Calculated properties

* MoB<sub>4</sub> (space group Immm, #71): DFT-PBEsol formation energy -0.2 eV/atom
* IrPd<sub>2</sub>NiGe<sub>2</sub> (space group P2<sub>1</sub>/m, #11), (010) face, t<sub>film</sub> = 7.5 Å: rVV10 (remark: doubtful: it includes the strain energy of another functional's geometry) surface energy 1.6 J/m2
* Si<sub>3</sub>Ge<sub>2</sub>Sn (space group P3m1, #156), (11-20) face, 4.0 Å slab, dangling bonds saturated with H: DFT (LDA) ionization energy 5.1 eV
* CuGaS<sub>2</sub> (space group Cm, #8), Mg<sub>Cu</sub>, 11.1% Mg doping, -1% biaxial strain in the (10-10) plane: DFT (LDA) density of states within about 0.4 eV of the Fermi level 0.168 states/eV per atom